Crystal & Symmetry & Case & Functional & Remark & Electron affinity χ [eV] & observed \\
\hline
cobalt diphosphide & P2_1/c & (010) surface plane, 11.1 Å slab & r2SCAN & - & 5.10 & - \\
Li2Na2TeSe & R3m & (11-20) surface plane, 11.8 Å slab & PBEsol+D3(BJ) & - & 2.37 & - \\
gallium monosulfide & R-3m & sheet, 3 monolayers & PBE+D3(BJ) & - & 3.88 & - \\
Li4GeSiS6 & Cm & (010) surface plane, 5.9 Å slab & PBE+D3 & - & 3.43 & - \\
SnGeSeTe & Pmc2_1 & sheet, 3 monolayers & rVV10 & doubtful & 3.71 & - \\
Sn2PbSSe2 & P-3m1 & (10-10) surface plane, 7.3 Å slab & PBE & - & 4.31 & - \\
low cristobalite (silicon(IV) oxide) & - & (001) surface plane, 10.6 Å slab & HSE06@PBE & - & 3.86 & SiO2 (amorphous): electron affinity = 0.9 eV (300 K, approximate) \\
diamond cubic elemental silicon & - & (110) surface plane, H-terminated 9.6 Å slab & WC & - & 3.74 & - \\
SiGe2N4 & P2_1/m & (010) surface plane, 7.6 Å slab & PBE+D3 & - & 4.88 & - \\
AlN & F-43m & (110) surface, 15.6 Å film & PBE0@PBE & - & 2.29 & AlN (P63mc): electron affinity = 1.9 eV \\
InSbTeSe2 & - & sheet & HSE06 & doubtful & 4.32 & - \\
strontium sulphite & P2_1/m & (010) surface plane, 15.7 Å slab & vdW-DF2 & - & 2.44 & - \\
ordered AlP0.5Sb0.5 & R3m & (11-20) surface plane, 4.1 Å slab & HSE06 & - & 3.46 & - \\
ordered Ga0.5Al0.5Sb & P3m1 & (11-20) surface plane, 6.6 Å slab & BLYP+D3 & - & 3.87 & - \\
CsKBr2 & R-3m & (11-20) surface, 7.5 Å film & PW91 & - & 1.78 & - \\
HfZrO4 & Pmmn & (010) surface, 5.4 Å film & PBEsol & - & 2.19 & - \\
SnSeS & Imma & (110) surface plane, 13.5 Å slab & PBE & - & 5.35 & - \\
YSc2In2N5 & Imm2 & (010) surface, 4.6 Å film & PW91 & - & 2.93 & - \\
zinc blende cadmium(II) telluride & - & (110) surface plane, 9.4 Å slab & PBE0@PBE & - & 3.43 & CdTe (F-43m): electron affinity = 4.4 eV (approximate value) \\
SiSn & P3m1 & (11-20) surface, 6.4 Å film, hydrogen-capped & HSE06@PBE & - & 3.03 & - \\
AlGaO3 & R-3 & (11-20) surface plane, 4.9 Å slab & PBEsol & - & 4.88 & - \\
ordered Mg0.5Zn0.5I2 & P2/m & sheet, 2 monolayers & r2SCAN+rVV10 & - & 4.09 & - \\
AlScY2O6 & P-6m2 & (11-20) surface plane, 7.0 Å slab & LDA & - & 2.30 & - \\
ZrSSe & - & sheet & revPBE & - & 5.04 & - \\